rMS-RPBEl gives the (110) face of ZnAl$_3$ (space group P4/mmm, no. 123) (8.0 Å film) (remark: doubtful: it includes the strain energy of another functional's geometry) an E$_{surf}$ of 1.01 J/m^2.

r2SCAN+SOC predicts that neutral antisite Mg on the Ca sublattice (4-fold site) in Ca$_4$MgAg (space group P4/mmm, no. 123) (24-atom cell) has a DOS near E$_F$ (about ±0.4 eV) of 0.821 states/eV per atom.

DFT-LDA predicts that a (100)-oriented slab of HfGeTe (about 10 Å thick, with Pb for the outermost Ge) has a WF of 4.47 eV.

r2SCAN meta-GGA gives the (100) face of KAg$_2$PSe$_4$ (space group I-42m, no. 121) (10.3 Å film) an electron affinity of 3.48 eV.

HSE06 hybrid DFT gives the (010) surface of YPdGe2 (space group P21/m) (8.5 Å film) a WF of 4.10 eV.

HSE06 hybrid DFT predicts that Y on the Sc site (site 2 of 3) in B-type Sc$_2$O$_3$ (space group C2/m, no. 12) (1 in 18) has a computed maximum gap around the Fermi energy of 5.274 eV and a computed energy separation between the highest filled and lowest empty states of 5.274 eV. In experiments on undoped Sc2O3 (Ia-3), the band gap is 6.0 eV (approximate).

HSE06 hybrid DFT gives a (101) film of Sr3Ca4 (about 9 Å thick ({710} on the underlying cubic axes), with Ba for the outermost Ca) a computed energy gap of 0.00 eV.

DFT (PBEsol) predicts that a (001)-oriented slab of CdSn$_4$Se$_5$ (about 15 Å thick ({100} on the underlying cubic axes), with S for the outermost Se) has a WF of 4.16 eV.

HSE06 hybrid DFT predicts that K$_3$TaNb$_2$O$_9$ (space group Pm, no. 6) has a computed maximum gap around the Fermi energy of 3.361 eV and a computed energy separation between the highest filled and lowest empty states of 3.361 eV.

r2SCAN meta-GGA predicts that Se substituting for I (3-fold site) in Rb2NbBr2I4 (space group C2/m) (1 in 16) has a cell parameter a of 10.43 Å, a lattice parameter b of 11.73 Å, a unit-cell parameter c of 7.760 Å, an average distance from the dopant site to its nearest neighbor of 2.311 Å and a relative change in volume per atom of -0.572 %.

PBEsol+SOC predicts that YbCr4Al8 (space group I4/mmm) has a DOS near E$_F$ (about ±0.4 eV) of 0.781 states/eV per atom.

HSE06 hybrid DFT predicts that the (10-10) face of Hf$_2$Zr$_3$N$_4$ (space group P-3m1, no. 164) (5.6 Å film) has a DOS near E$_F$ (about ±0.2 eV) of 0.575 states/eV per atom.

HSE06 hybrid DFT gives a neutral Y monovacancy (site 2 of 3) in Y$_5$CN$_4$ (space group R-3m, no. 166) (30-atom cell) a DOS near E$_F$ (about ±0.4 eV) of 0.270 states/eV per atom.

r2SCAN+D3(BJ)-ATM predicts that monoclinic Ba2CuTeO6 (space group No. 12) has a maximum local spin moment of 0.672 Bohr magnetons.

r2SCAN meta-GGA predicts that the (100) surface of Mg3IrCu (space group Cmcm) (4.4 Å film) has an average distance from each atom to its closest neighbor of 2.569 Å, a film thickness (nucleus to nucleus) of 3.930 Å and a minimum atomic pair distance r$_{min}$ of 2.527 Å.

rev-vdW-DF2 gives the (100) face of Zr$_2$Rh$_2$Au (space group P4/mbm, no. 127) (11.0 Å film) (remark: doubtful: the cells may differ in a second way, such as a distortion that only some of them made, so their differences needn't come from the stated change) a WF of 4.01 eV.

HSE06 hybrid DFT gives B on the N site in Ba$_2$RhBiN (space group P4/mmm, no. 123) (1 in 6) a ΔE$_{sub}$ of 2.13 eV.

HSE06 hybrid DFT gives a neutral Pt vacancy in SrYPt2Ga2 (space group C2/m) (24-atom cell) a DOS near E$_F$ (about ±0.4 eV) of 0.510 states/eV per atom.

PET-OMAD-S (machine-learned potential) gives YCuHf$_2$N$_4$ (space group Cmcm, no. 63) a V/N of 11.7 Å³ per atom.

HSE06 hybrid DFT gives the (001) face of Rb$_2$CaBr$_4$ (space group C2/m, no. 12) (8.1 Å film) a computed smallest direct gap of 5.030 eV.

PBEsol+DMFT predicts that Te on the Ga site (3-fold site) in FeGa$_3$ (space group P4$_2$/mnm, no. 136) (1 in 24) has a largest paramagnetic-state d-shell local moment at long times of 0.256 Bohr magnetons and a highest instantaneous on-site magnetic moment of the d electrons of 1.669 Bohr magnetons.

SOGGA predicts that Ni$_6$SnSe$_2$ (space group I4mm, no. 107) has a computed energy gap of 0.00 eV.

r2SCAN meta-GGA predicts that the (100) face of ZrMoGe (space group Pnma, no. 62) (3.5 Å film) has a WF of 3.34 eV.

PBEsol+DMFT gives Ni on the Mn site in CuMn$_4$GaSe$_8$ (space group I-4m2, no. 119) (1 in 8) a largest paramagnetic-state d-shell local moment at long times of 3.717 Bohr magnetons and a highest instantaneous on-site magnetic moment of the d electrons of 3.873 Bohr magnetons.